Se_N in free-standing monolayer h-BN
functional: dielectric-dependent range-separated hybrid r²SCAN
remark: such values missed their lab check
transition level above valence band (+1/0): 4.32 eV
transition level relative to the vacuum level (+1/0): -3.52 eV
transition level above valence band (0/-1): 5.79 eV
transition level relative to the vacuum level (0/-1): -2.05 eV

N_O in amorphous In-Ga oxide (In:Ga = 2:1), O site, d(Ga–O) = 1.87, 1.92 Å and d(In–O) = 2.24 Å in the defect-free cell
functional: hybrid DFT (HSE06)
remark: a learned potential made the glass; not checked against measurements, and a related check on crystals missed; one site in one model; may include the glass's own relaxation
transition level above valence band (+1/-1): 2.19 eV

ordered Hf0.5Zr0.5O2 (P21), point defect F_i, chemically ordered alloy
functional: r²SCAN with HSE06 band edges
remark: a lower state may be missing; the guest may have taken a host atom's site; a charge may not be stable; the carriers may be the host's own; the host's gap may be too narrow; the carriers probably lie mostly on the host's atoms
transition level above valence band (+3/+2): 0.09 eV
transition level below conduction band (+3/+2): 5.62 eV

hexagonal GaN, point defect K_Ga, spin magnetic moments of 1 and 0 μB in charge states -1 and -2, respectively
functional: hybrid DFT (HSE06)
transition level above valence band (-1/-2): 1.58 eV
transition level below conduction band (-1/-2): 1.63 eV

an extra Bi atom in organosilicate glass (SiCOH) with two methyl groups to three Si, mean over cells' lowest sites
functional: PBEsol on r²SCAN geometries
remark: not checked against measurements; the glass is a bond-switching model
transition level above valence band (+2/+1): 0.58 eV
transition level above valence band (+1/0): 2.76 eV
transition level above valence band (0/-1): 4.16 eV

ZnTe (zinc telluride) (F-43m), point defect B_Te
functional: r²SCAN+rVV10 with HSE06 band edges + a hydrogenic model with r²SCAN's band mass
remark: spin-orbit coupling matters here, and is left out
transition level above valence band (0/-1): 0.07 eV
transition level below conduction band (0/-1): 2.25 eV

additional gallium atom in an a-C:H matrix with 36 atomic percent hydrogen, cell average, taking the minimum-energy configuration from each cell
functional: DD-PBE0 on r²SCAN geometries
remark: not checked against measurements; the glass is a bond-switching model; charge or spin leaves the guest in some cells
transition level above valence band (+1/0): 1.35 eV

α-quartz GeO2, point defect B_O
functional: DD-RSH-CAM
remark: the host's gap may be too wide
transition level above valence band (+3/+1): 4.73 eV
transition level below conduction band (+3/+1): 3.93 eV
transition level above valence band (+1/-1): 6.11 eV
transition level below conduction band (+1/-1): 2.55 eV

t-O2Zr, point defect Se_O
functional: r²SCAN with HSE06 band edges
remark: an unsure finite-size correction; the host's gap may be too narrow
transition level above valence band (+6/+2): 2.37 eV
transition level below conduction band (+6/+2): 3.34 eV

substrate-free 1L-InSe with one adsorbed C atom
functional: r²SCAN+rVV10
remark: the same atoms are lower as another defect; such values missed their lab check
transition level above valence band (0/-1): 1.67 eV
transition level below conduction band (0/-1): 0.41 eV
transition level relative to the vacuum level (0/-1): -4.60 eV

InGaZnO4 (indium gallium zinc oxide) (P2/m), O_i–Si_Ga, ordered cation sublattice, most stable configuration taken separately for each charge state
functional: DD-r²SCAN
remark: the pair may not be bound; not checked against measurements
transition level above valence band (+2/+1): 0.82 eV
pressure coefficient of the transition level's height above the valence band (+2/+1): -31 meV/GPa
pressure coefficient of the transition level's depth below the conduction band (+2/+1): 54 meV/GPa

B3 AlSb, point defect W_i
functional: r²SCAN+rVV10 with HSE06 band edges
remark: a lower state may be missing; spin-orbit coupling matters here, and is left out; less sure for a partly filled d or f shell; a charge may not be stable
transition level above valence band (+2/+1): 0.21 eV
transition level below conduction band (+2/+1): 1.55 eV
transition level above valence band (0/-1): 1.74 eV
transition level below conduction band (0/-1): 0.01 eV

3C-CSi (F-43m), point defect Pt_i
functional: r²SCAN with HSE06 band edges
remark: a lower state may be missing; spin-orbit coupling matters here, and is left out; less sure for a partly filled d or f shell
transition level above valence band (+2/+1): 0.92 eV
transition level below conduction band (+2/+1): 1.30 eV
transition level above valence band (+1/0): 1.35 eV
transition level below conduction band (+1/0): 0.88 eV

monoclinic As2Te3, point defect Ru_i
functional: r²SCAN+rVV10 with HSE06 band edges
remark: a lower state may be missing; spin-orbit coupling matters here, and is left out; less sure for a partly filled d or f shell; this method missed its lab check
transition level above valence band (+2/0): 0.39 eV
transition level below conduction band (+2/0): 0.37 eV

α-N4Si3 (P31c), point defect Pd_Si, 6c Wyckoff site, 4 N neighbors, mean distance 1.74 Å
functional: hybrid DFT (HSE06)
remark: less sure for a partly filled d or f shell; a charge may not be stable; the host's gap may be too narrow
transition level above valence band (-2/-3): 4.46 eV
transition level below conduction band (-2/-3): 1.68 eV
transition level above valence band (-3/-4): 4.59 eV
transition level below conduction band (-3/-4): 1.54 eV

zinc-blende AlP (F-43m), point defect As_Al
functional: r²SCAN with HSE06 band edges
transition level above valence band (+2/+1): 0.88 eV
transition level below conduction band (+2/+1): 1.40 eV
transition level above valence band (+1/0): 1.42 eV
transition level below conduction band (+1/0): 0.86 eV